DFT results

* vacancy-ordered double perovskite Cs2WCl6 (space group Fm-3m), O substituting for Cl, 1 in 24: GGA-PBEsol (remark: doubtful) electronic density of states near the Fermi level (within about 0.4 eV) 0.679 states/eV per atom
* tetragonal AgGaS$_{2}$(110) surface, 4.1 Å thick: GGA-PBEsol theoretical energy band gap 2.4 eV [measured: bulk AgGaS2 (chalcopyrite, I-42d): band gap = 2.69 eV (300 K, direct)]
* kawazulite (Bi$_{2}$SeTe$_{2}$), two-dimensional (2D) nanosheet, 2-layer stack: PBE+D3(BJ) CBM depth below vacuum 4.6 eV
* trigonal ordered Hg$_{0.5}$Zn$_{0.5}$Se (space group P3m1, trigonal): HSE theoretical min. direct gap 0.671 eV
* rhombohedral ordered NaCl$_{0.8}$Br$_{0.2}$ (space group R-3m, rhombohedral), neutral H interstitial defect, calculated in a cell of 30 atoms: LDA theoretical HOMO-LUMO gap 1.173 eV
* cubic Tl$_{3}$VS$_{4}$ (space group I-43m, cubic), substitutional N impurity at the S site, 1-in-16 replacement: MACE-MPA-0 (machine-learned potential) ΔE$_{sub}$ 1.8 eV
* trigonal ordered HfTe$_{0.25}$Se$_{1.5}$S$_{0.25}$ (space group P3m1, trigonal): r2SCAN+rVV10 Voigt–Reuss–Hill shear modulus 23.01 GPa, modulus of elasticity (Hill average) 55.84 GPa, Poisson's ratio (Hill) 0.213
* HfZrS2Te2 (space group Pm), sheet, 2 layers: PBE+D3(BJ) theoretical energy band gap 0.0 eV
* monoclinic CdZn$_{2}$Te$_{3}$ (space group Cm, monoclinic), neutral Cd vacancy (site 2 of 2), 36-atom cell, μ$_{i}$ = μ$_{i}$(pure element): RPBE (remark: doubtful: it includes the strain energy of another functional's geometry) defect formation enthalpy ΔH$_{f}$ 2.0 eV
* cubic Si$_{7}$C (space group P-43m, cubic): GFN1-xTB (tight binding) electronic density of states near the Fermi level (within about 0.4 eV) 0.212 states/eV per atom, Voigt–Reuss–Hill shear modulus 51.78 GPa, modulus of elasticity (Hill average) 133.6 GPa, alloy formation energy referenced to the Fd-3m phases of silicon and carbon 172.5 meV/atom, Poisson's ratio (Hill) 0.290, empirically estimated Vickers hardness 7.818 GPa
* VBr3 (space group R-3), sheet, 1 layer: HSE CBM depth below vacuum 5.0 eV
* trigonal TiZr$_{2}$N$_{3}$ (space group P-3m1, trigonal): SCAN electronic density of states near the Fermi level (within about 0.4 eV) 0.349 states/eV per atom